DFT results

In3TiSc12 in P4/mmm, no. 123, neutral oxygen interstitial, supercell of 32 atoms; r²SCAN+rVV10; density of states within about 0.4 eV of the Fermi level 1.262 states/eV per atom
SnAgPd2 in P4/mmm, no. 123, cadmium-on-palladium substitution (next to 8 Pd and 4 Sn), site fraction 1/16; r2SCAN meta-GGA; density of states within about 0.4 eV of the Fermi level 0.451 states/eV per atom
NbTa2Sb in P4_2/mmc, no. 131, titanium-on-niobium substitution, site fraction 1/8; r2SCAN meta-GGA; density of states within about 0.4 eV of the Fermi level 0.621 states/eV per atom
Mo3W2Ta3 in R-3m, no. 166, scandium-on-tantalum substitution, site fraction 1/12; HSE06 hybrid DFT; density of states within about 0.4 eV of the Fermi level 0.552 states/eV per atom
La3Se2S in P-3m1, neutral Se interstitial, 24-atom cell; vdW-DF3-opt2; density of states within about 0.4 eV of the Fermi level 0.498 states/eV per atom
Zr2WMoS8 in Pmm2, P substituting for S (next to 2 Mo and 1 Zr), 1 in 16; r²SCAN+D3(BJ); density of states within about 0.4 eV of the Fermi level 0.435 states/eV per atom
GaV5B2 in I4/mcm, no. 140, neutral boron-site vacancy, supercell of 32 atoms; r2SCAN meta-GGA; density of states within about 0.4 eV of the Fermi level 0.668 states/eV per atom
Al16RhCuRu6 in C2/m, no. 12; vdW-DF-C09; density of states within about 0.4 eV of the Fermi level 0.257 states/eV per atom
SnZr6Mg in P-6m2, no. 187, indium-on-tin substitution, site fraction 1/6; r2SCAN meta-GGA; density of states within about 0.4 eV of the Fermi level 0.886 states/eV per atom
Ba2MgAl7 in P-4m2, neutral Al vacancy (site 1 of 5), 30-atom cell; r2SCAN meta-GGA; density of states within about 0.4 eV of the Fermi level 0.375 states/eV per atom
ordered CaAl3.5Ga0.5 in C222, no. 21; HISS; density of states within about 0.4 eV of the Fermi level 0.239 states/eV per atom
Y3GeTe2 in C2/m; AM05; density of states within about 0.4 eV of the Fermi level 0.344 states/eV per atom